Simulation summary

formula, space group, case, method, remark, result
clean (001) surface of GaAs in the c(4×4)β structure, -, "neutral Se atom on As's site, lateral cell area of 1.28 nm²", HSE06-D3(BJ)//r2SCAN+rVV10, r2SCAN+rVV10 missed its lab check; may include the trapping of the dopant's carrier, segregation energy from the eighth atomic layer to the top atomic layer (negative if favourable) -0.12 eV; energy change on moving the substituent from the eighth atomic layer to the fourth (negative if favourable) -0.56 eV; ΔE_seg from layer 8 to layer 6 (negative values favour segregation) -0.17 eV
α-cristobalite SiO₂(101) at a hydroxyl coverage of 4.9 nm⁻² (one OH per silanol Si), -, "reaction O-In(NMe2)2* + NH3 → O-In(NH2)(NMe2)* + HNMe2 (co-reactant's ligand exchange; following O-H* + In(NMe2)3 → O-In(NMe2)2* + HNMe2; the grafted In is bonded to one O and one OH of the surface), lateral cell size 1.63 nm²", HSE06-D3(BJ)//r2SCAN+rVV10 with a CCSD(T) cluster correction, "r2SCAN+rVV10 missed its lab check on barriers; a barrierless path may exist; a higher saddle may lie on the way; a lower path may exist; the path ends above the lowest product, and the step's own rise may be far lower; the saddle covers only a later part of the step; the starting surface has a lower form", overall ΔE‡ including the desorption step (greatest rise from any state to any that follows it) 1.59 eV
amorphous oxide with a metal composition of In:Ga:Zn = 2:3:1, -, "O atom (bonded to 2 In and 2 Zn; 3.32 Å from the defect) at an O vacancy holding one H (charge +1; as H on metal; the missing O was bonded to 1 In, 1 Ga and 2 Zn; nearest metals Zn at 1.9 Å, Zn at 2.0 Å, Ga at 2.1 Å, In at 2.4 Å and In at 3.3 Å)", HSE06 on r2SCAN geometries, such values missed their lab check; a learned potential made the glass, nuclear quadrupole coupling constant C_Q of ¹⁷O -1.85 MHz
an As vacancy with added H near the interface of pseudomorphic In0.5Ga0.5As on InP(001), -, 0.8 Å into the In0.5Ga0.5As from interface 1, HSE, one site in one model; shallow levels aren't counted; its depth differs with its charge, "stable charge state at the VBM of In₀.₅Ga₀.₅As 2 e; favored charge state under n-type-limit conditions, EF = EC of In₀.₅Ga₀.₅As 0.00 e"
the reaction CH3CH2OH* → CH2CH2OH* + H* on Ir(111) precovered with 1.9 hfac per nm², -, "1.61 nm² cell, hfac: hexafluoroacetylacetonate", harmonic transition-state theory on RPBE//rev-vdW-DF2, "the reactant is unbound in this method, so this means little", log10 kf(200 °C) in s⁻¹ 4.4; log10 kf(300 °C) in s⁻¹ 5.8; log10 kf(400 °C) in s⁻¹ 6.8
pristine Si₀.₅Ge₀.₅(100) with buckled dimers in a p(2×2) arrangement, -, "O atom (bonded to C) of intact adsorbed CO, surface coverage 0.82 nm⁻²", PBEsol ΔSCF on r2SCAN+rVV10 geometries, "one random arrangement of the alloy; less sure, as electrons probably drifted into a level that the hole pulls down", BE(O 1s) relative to E_vac of the surface prior to adsorption (single-line experimental calibration) 538.08 eV
otherwise clean Si(001)-(2×1) surface, -, "band of the bend of SnH bonded to three Si (2 modes per cell) at the reacting site before the step H* + H* → H2(g) (at the two atoms of one dimer (Si-H and Sn-H)), A_cell = 2.4 nm²", r2SCAN+rVV10, not checked against measurements, out-of-plane IR intensity per cell 0.6 km/mol
the aqueous cleavage of the Ge-Si bond of GeH(SiH3)(OH)-SiH3 (a cluster model of SiGe) by HF with H3O⁺, -, "3 further explicit waters, etchant at 1 mol/L, its parts already together, direct path with no adduct", ωB97M-V/C-PCM//B3LYP-D4, this method missed its lab check; ωB97M-V's barriers for Ge and SiGe are far above those from measured etch rates, "Gibbs energy of activation at 25 °C taken as the largest increase from the reactants or any preceding minimum 168.3 kJ mol⁻¹; log₁₀(k_TST/s⁻¹) per bond (25 °C, [preassociated etchant] = 1 M) -16.7"
Br solute at the Σ5(310)[001] STGB in fcc Cu, -, areal solute density 1/0.81 nm⁻², GGA-PBEsol, the same calculation in r2SCAN missed its lab check, "segregation energy at the most stable site, relative to a substitutional site in bulk Cu (negative = favorable segregation) -1.07 eV"
Ga on Hf's site near the interface of amorphous HfO2 on amorphous In3GaZn2O8, -, "1.9 Å into the amorphous HfO2 from interface 1, at a site bonded to 8 O", HSE, one site in one model; shallow levels aren't counted; includes a wider rearrangement of the stack, stable charge state at the VBM of amorphous In₃GaZn₂O₈ 1 e; stable charge state at the CBM of amorphous In₃GaZn₂O₈ -1 e
reaction Ru(dmbd)(CO)3* + O* → Ru(CO)3* + CH3C(CH2)C(CH3)CH2O* on Ru(10-15), -, "dmbd: 2,3-dimethylbutadiene", RPBE//rev-vdW-DF2, "the barrier may be far too high, as the path may not begin at the reactant's lowest pose", transition-state energy relative to the separately adsorbed reactants 1.88 eV
wet-etch step in which aqueous F⁻ breaks the Si-H bond on silicon (modeled as the cluster SiH(SiH₃)₂-H), -, "without additional explicit water molecules, etchant 1 mol L⁻¹, associative route", ωB97M-V/C-PCM//B3LYP-D4, "this method missed its lab check; no saddle was found, so a constrained structure stands in for it; in ωB97M-V/SMD it lies below a neighboring minimum, so is no barrier from that side; with so few waters the separated reactants lie too high, so the etchant seems too reactive", free energy of the second transition state (Si–H bond breaking) relative to the isolated reactants at 25 °C 57.9 kJ mol⁻¹
Al3Ti, I4/mmm, "free-standing 1.33 nm diameter [110] nanowire, D022 structure, 48 atoms per repeat, as Al36Ti12", r²SCAN, "not checked against measurements; magnetic here, unlike the bulk, perhaps spuriously", formation energy per atom relative to the parent bulk crystal at 0 K 0.535 eV/atom; excess energy per unit nominal surface area at 0 K 1.82 J/m2
gaseous WF2Cl3, -, name: trichlorodifluorotungsten, G0W0@ωB97X-D3(BJ)//ωB97X-D3(BJ), not checked against measurements, "EB of occupied level 1 (numbered from the HOMO, degenerate levels grouped) 9.2 eV; EB of occupied level 2 (numbered from the HOMO, degenerate levels grouped) 11.6 eV; EB of occupied level 3 (numbered from the HOMO, degenerate levels grouped) 12.0 eV; EB of occupied level 4 (numbered from the HOMO, degenerate levels grouped) 12.2 eV; EB of occupied level 5 (numbered from the HOMO, degenerate levels grouped) 12.4 eV; EB of occupied level 6 (numbered from the HOMO, degenerate levels grouped) 12.6 eV"
corundum (Al₂O₃), -, "complex formed by a Ga dopant on an Al site and a Cl dopant on an O site, charge 0, spin 1/2, about C1 symmetry, nucleus: O with 3 Al at 1.83 to 1.93 Å and 1 Ga at 1.98 Å, 1.98 Å from the atom with the most spin", r2SCAN on HSE06 geometries, this charge is never the stable one, spin density integrated over the atom's Voronoi cell 0.103 electrons
amorphous-phase Hf₂Si₂O₅N₂, -, "one N2 molecule, most favorable site in one cell, center to nearest glass atom 2.4 Å before insertion, shortest contact after insertion 2.51 Å for N–Hf", rev-vdW-DF2 on r2SCAN+rVV10 geometries, not checked against measurements; a learned potential made the glass, "dissolution energy (referenced to the free gas, negative if favorable) 0.17 eV"